| compound | space group | method | result |
|---|---|---|---|
| La2Pd2Al3 | C2/m, #12 | r2SCAN | C44 54.0 GPa; C55 38.1 GPa; C66 25.9 GPa; C15 -0.1 GPa; C25 -9.5 GPa; C35 15.7 GPa |
| auric fluoride (AuF3) | P6122, #178 | r2SCAN+rVV10 | bulk modulus B 32 GPa |
| Ru2ZnB | Cmcm, #63 | r2SCAN | absorption cross section per unit volume of a small sphere in water from 400 to 700 nm 11 μm²/μm³; absorption cross section per unit volume of a small sphere in water from 700 to 1350 nm 6.2 μm²/μm³ |
| RbTl4Cl5 | Immm, #71 | r2SCAN+rVV10 | atomic volume 33 Å3/atom |
| CaLaY4 | C2/m, #12 | r2SCAN | formation energy from the elements 0.0 eV/atom |
| Cu2Au5Ga | I4/mmm, #139 | r2SCAN | bulk modulus B 148 GPa |
| Y2Pd2Al | Immm, #71 | r2SCAN | imaginary part of the interband dielectric function at 3 eV 5.9; imaginary part of the interband dielectric function at 5 eV 7.1 |
| CdC5ONH5Cl2 | C2/c | r2SCAN+rVV10 shifted to the HSE06 gap | static refractive index n(0) 1.79; optical permittivity ε_opt 3.19; refractive index at 589 nm 1.83; birefringence in the long-wavelength limit 0.273; refractive-index anisotropy at 589 nm 0.312; Abbe value 27 |
| YbNi4As2 | P42/mnm, #136 | r2SCAN | reflectivity at 450 nm 44 %; reflectivity at 550 nm 52 %; reflectivity at 633 nm 52 %; reflectivity at 650 nm 53 % |
| Pb2CdO2BrCl | Cm | r2SCAN+rVV10 | conduction-band effective mass at 9° from the a axis 0.33 m0; electron effective mass along the b axis 0.42 m0; electron effective mass at 9° from the normal to the ab plane 1.6 m0 |
| LiSr2InB4O10 | P21/c | HSE06 | calculated minimum direct band gap 5.87 eV; calculated Eg (with SOC) 5.86 eV |
| LaY2AcSe4 | P2/m, #10 | r2SCAN+rVV10 | atomic volume 26 Å3/atom |
| Li5ReO5 | C2/m, #12 | HSE06 | largest absolute integrated magnetization in any Re atomic sphere 0.89 μB |
| LaYRh2B2N2 | P4mm | r2SCAN | intraband plasma frequency 3.77 eV; root-mean-square Fermi velocity 5.71 ×10⁵ m/s; λ × ρ0 21.2 ×10⁻¹⁶ Ω m²; minimum plasma frequency 3.68 eV; largest principal plasma frequency 3.82 eV; electrical resistivity times electron mean free path (ρ·λ) for transport along the best axis 20.0 ×10⁻¹⁶ Ω m² |
| Ca2In3Ga2 | C2/m | r2SCAN | average Bader volume per Ca atom 15.1 Å3; average Bader volume per In atom 29.6 Å3; average Bader volume per Ga atom 26.1 Å3 |
| CoTiF6 | C2/m, #12 | r2SCAN+U | NN Ti–F separation 1.87 Å; NN Co–F separation 2.03 Å |
| BaSn2Te3 | C2/c | r2SCAN+rVV10 | shear modulus of elasticity 11.7 GPa; E 31.1 GPa; Poisson ratio 0.33; mass density 5.75 g/cm^3; B 29.4 GPa; elastic anisotropy index Aᵁ 31 |
| yttrium oxyselenide (Y2O2Se) | P63/mmc, #194 | r2SCAN | formation energy from the elements -3.4 eV/atom |
| La6GaSn2 | P-62m, #189 | r2SCAN | shear modulus of elasticity 19.6 GPa; E 51.3 GPa; Poisson ratio 0.31; mass density 6.27 g/cm^3; B 45.0 GPa; elastic anisotropy index Aᵁ 0.11 |
| Fe3AgN | Pm-3m | r2SCAN | λ_dip (reflectance) 490 nm; dip reflectance 42 % |
| Pd6AuZn | P4/mmm | r2SCAN | Pd 4d orbital occupancy per atom 9.4; palladium 4d band centre (filled states only, Fermi level at zero) -2.47 eV; Au 5d orbital occupancy per atom 9.7; gold 5d band centre (filled states only, Fermi level at zero) -4.15 eV; Zn 3d orbital occupancy per atom 10; zinc 3d band centre (filled states only, Fermi level at zero) -6.96 eV |
| YAgAu4 | F-43m, #216 | r2SCAN | calculated band gap Eg 0.0 eV |
| BiGaZrO5 | C2/c, #15 | r2SCAN | Vzz at the Bi nucleus 47.6 ×10²¹ V/m²; quadrupole asymmetry parameter for bismuth 0.60; Bi quadrupolar coupling constant CQ (absolute value) 486 MHz; highest Bi NQR frequency 78.5 MHz; Vzz at the Ga nucleus 3.22 ×10²¹ V/m²; quadrupole asymmetry parameter for gallium 0.26 |
| TmNiGa4 | Cmcm, #63 | r2SCAN | Tm-5d N(EF) per eV per Tm atom 0.40; Ni-3d N(EF) per eV per Ni atom 0.29; Ga-4s N(EF) per eV per Ga atom 0.047; Ga-4p N(EF) per eV per Ga atom 0.19 |
| Hf2Ni2GaBi | I-42d, #122 | r2SCAN shifted to the HSE06 gap+SOC | ordinary refractive index at 589 nm 4.49; c-axis refractive index at 589 nm 4.85 |
| Au7Zn | Fm-3m | r2SCAN | imaginary part of the interband dielectric function at 0.5 eV 83; imaginary part of the interband dielectric function at 0.75 eV 31; imaginary part of the interband dielectric function at 1 eV 17; imaginary part of the interband dielectric function at 1.25 eV 10; imaginary part of the interband dielectric function at 1.5 eV 6.4; imaginary part of the interband dielectric function at 2 eV 3.2 |
| Li3ReH8 | I-42m | r2SCAN | Re 5d orbital occupancy per atom 6.3; centroid of the occupied Re 5d PDOS (E_VBM = 0) -3.10 eV; H 1s orbital occupancy per atom 1.2; centroid of the occupied H 1s PDOS (E_VBM = 0) -4.34 eV |
| Pt3Cu2Zn | P-3m1, #164 | r2SCAN | NN Pt–Cu separation 2.58 Å; NN Pt–Zn separation 2.60 Å |
| Mg3CoO4 | Cmmm, #65 | r2SCAN+U | C11 346 GPa; C12 106 GPa; C13 68.8 GPa; C22 304 GPa; C23 109 GPa; C33 340 GPa |
| HfV3B4 | Pmm2, #25 | r2SCAN | C11 583 GPa; C12 113 GPa; C13 107 GPa; C22 470 GPa; C23 147 GPa; C33 479 GPa |
| NiCr2Ti3(PO4)6 | P1 | HSE06 | calculated minimum direct band gap 1.89 eV |
| Mg5Cu | C2/m, #12 | r2SCAN | maximum ρλ over the transport axes 12.0 ×10⁻¹⁶ Ω m² |